DFT results

monoclinic ordered K0.5Na1.5N2Cl in Cm, No. 8
functional: r2SCAN
mean distance from K to its 8 nearest neighbours: 2.910 Å
mean distance from Na to its 8 nearest neighbours: 2.741 Å